Simulation summary

HSE06 hybrid DFT run on Sc2ZrZn, (110) film, about 9 Å thick (on the ordered crystal's own axes) finished: density of states within about 0.2 eV of the Fermi level = 0.452 states/eV per atom
r2SCAN meta-GGA run on AuSnBi in P3m1 finished: density of states within about 0.2 eV of the Fermi level = 0.445 states/eV per atom, mean Fermi velocity = 11.27 10⁵ m/s
WC run on HfVGe in #129 finished: density of states within about 0.2 eV of the Fermi level = 0.418 states/eV per atom
DFT (PBEsol) run on Au₂Al, (110) thin film, about 10 Å thick finished: density of states within about 0.2 eV of the Fermi level = 0.263 states/eV per atom
DFT (PBEsol) run on MgPtIn, (100) thin film, about 14 Å thick, with Ga for the outermost In finished: density of states within about 0.2 eV of the Fermi level = 0.254 states/eV per atom
DFT (PBEsol) run on MgNbZn₂ in #123, (110) slab, 4.1 Å film (remark: doubtful) finished: density of states within about 0.2 eV of the Fermi level = 0.696 states/eV per atom
r2SCAN meta-GGA run on HfMoSi₄ in #123, (101) slab, 12.0 Å film finished: density of states within about 0.2 eV of the Fermi level = 0.428 states/eV per atom
r²SCAN+SOC run on YZrGe in #129, (100) slab, 16.5 Å film finished: density of states within about 0.2 eV of the Fermi level = 0.905 states/eV per atom